Mg₃MnO₄ in #65, start: HSE06 / G0W0 from HSE06 / HSE06+G0W0 band gap: 5.25 eV / minimum spin-conserving direct band gap (HSE06+G0W0): 5.25 eV / CBM spin splitting ΔE_CBM (G₀W₀/HSE06): 0.00 eV / VBM spin splitting (G0W0, HSE06 starting point): 0.00 eV
AgNb₂F₁₂ in #2, start: HSE06 / G0W0 from HSE06 / HSE06+G0W0 band gap: 5.51 eV / minimum spin-conserving direct band gap (HSE06+G0W0): 5.58 eV / CBM spin splitting ΔE_CBM (G₀W₀/HSE06): 0.00 eV / VBM spin splitting (G0W0, HSE06 starting point): 0.00 eV